Calculated properties

[optPBE-vdW] tetragonal Fe5Ir4(100) slab (space group I4/mmm), 7.8 Å thick layer: work function = 4.78 eV
[AM05] FeRh5Ga4 (space group P4/mmm), (110) surface, 6.3 Å film: electronic DOS in a window of about ±0.2 eV centered on the Fermi energy = 0.573 states/eV per atom, spin polarization near the Fermi level = -16.34 %, highest spin magnetic moment among all atomic sites = 3.312 μ_B
[r2SCAN] trigonal AuSnBi (space group P3m1), substitutional Al impurity at the Sn site (Al_Sn), on 1 of 9 sublattice sites: a-axis lattice constant = 4.292 Å, length of lattice vector c = 5.051 Å, doped-site bond distance d_avg, averaged over the 3 nearest neighbours = 2.546 Å, volumetric strain based on volume per atom = -0.899 %
[r2SCAN] trigonal TiSn2Pt2Se10 (space group P3m1), substitutional Sb impurity at the Pt site (Sb_Pt) (site 1 of 2), on 1 of 6 sublattice sites (remark: doubtful): total magnetization of the cell = 0.441 μ_B, highest spin magnetic moment among all atomic sites = 0.043 μ_B
[r2SCAN+D3(BJ)-ATM] monoclinic AgRhF4 (space group P2_1/c), neutral Ag on the Rh site (Ag_Rh), 24 atoms per supercell: total magnetization of the cell = 1.925 μ_B, highest spin magnetic moment among all atomic sites = 0.425 μ_B
[vdW-DF2] rhombohedral Li3CoO (space group R-3m): highest spin magnetic moment among all atomic sites = 1.930 μ_B
[HSE06] rhombohedral Mg2RhAl3 (space group R-3m), substitutional Ir impurity at the Rh site (Ir_Rh), Ir doping level: 25%: electronic DOS in a window of about ±0.4 eV centered on the Fermi energy = 0.296 states/eV per atom
[r2SCAN] tetragonal PtRu3Al4 (space group P4/mmm): calculated VBM–CBM gap = 0.00 eV
[r2SCAN+rVV10] cubic Rb2ZrBr6 (space group Fm-3m): ΔHf = -2.07 eV per atom
[rMS-RPBEl] MgSc6HfN8 (space group C2/m), neutral Sc vacancy (site 1 of 3), 48-atom cell, from the pure elements (remark: doubtful: it includes the strain energy of another functional's geometry): formation energy E_f = 9.08 eV
[r2SCAN] orthorhombic Fe2Pt3 (space group Fdd2): ΔHf = -0.24 eV per atom
[r2SCAN] orthorhombic IrRh(110) slab (space group Pmmn), 4.4 Å thick layer: mean nearest-neighbor separation = 2.613 Å, film thickness (nucleus to nucleus) = 2.197 Å, shortest interatomic contact = 2.584 Å